{"formula": "tetragonal NiPdSi₄", "sg": "No. 123", "xc": "r2SCAN+rVV10", "remark": "doubtful: it includes the strain energy of another functional's geometry", "alloy formation enthalpy from the Fm3̄m parent compounds NiSi₂ and PdSi₂ [meV/atom]": 14.54}